DFT results

[r2SCAN+rVV10] Cs₂GeN₂ in C2/m, non-spin-polarized: energy of formation = -0.22 eV per atom